{"compound": "tetragonal Nb3Au2", "space_group": "No. 139", "system": "La_Nb center (next to 5 Au and 9 Nb), 1 in 15", "method": "r²SCAN", "mean density of states in a window of roughly ±0.4 eV centred on EF [states/eV per atom]": 0.663}
{"compound": "tetragonal Mg4Sc3Ag", "space_group": "No. 123", "system": "(110) slab, 7.4 Å film", "method": "r²SCAN+SOC", "E_vac − EF [eV]": 3.85}
{"compound": "TiTaMn", "system": "(110) thin film, about 11 Å thick, with Hf for the outermost Mn", "method": "HSE06", "E_vac − EF [eV]": 4.27}
{"compound": "tetragonal V2CoAl", "space_group": "No. 139", "system": "Va_V[0] center (next to 4 Al, 2 Co and 8 V), 32-atom cell", "method": "r²SCAN", "remark": "doubtful", "average outward displacement of the defect's nearest neighbors [Å]": -0.015, "displacement d_max of the most displaced host atom [Å]": 0.049}
{"compound": "Ti2Ru3Ga", "space_group": "P-3m1", "system": "In substituting for Ga, 1 in 6", "method": "rev-vdW-DF2", "mean density of states in a window of roughly ±0.4 eV centred on EF [states/eV per atom]": 0.572}
{"compound": "C40 vanadium digermanide", "space_group": "No. 181", "method": "r²SCAN", "density ρ [g/cm³]": 7.535, "mean nearest-neighbour (NN) spacing [Å]": 2.584, "a [Å]": 4.777, "unit-cell parameter c [Å]": 6.564, "average distance from Ge to its 10 nearest neighbors [Å]": 2.689, "observed": "a = 4.806, c = 6.634 Å (C40 (CrSi2 type), metastable, synthesized at high pressure, X-ray powder diffraction)"}
{"compound": "cubic ScWCr4", "space_group": "No. 216", "system": "Cr_Sc[0] center, 24-atom cell, from the pure elements", "method": "PET-OMat-S (machine-learned potential)", "formation enthalpy [eV]": 1.04}
{"compound": "rhombohedral CoNiCu2", "space_group": "No. 160", "system": "(11-20) slab, 6.2 Å film", "method": "HISS", "E_vac − EF [eV]": 4.18}